Calculated properties

tetragonal CaTiPb$_{2}$O$_{6}$ (calcium titanium lead oxide) [P4mm], (001) plane strained biaxially by -0.75%
functional: DFT (LDA)
calculated E$_{g}$ (direct): 1.692 eV

monoclinic Rb$_{6}$GaBAs$_{4}$ [C2], in the Cs$_{6}$GaBAs$_{4}$ lattice
functional: hybrid DFT (HSE06)
calculated E$_{g}$ (direct): 1.658 eV
hole eff. mass (directional harmonic avg.): 1.909 m_e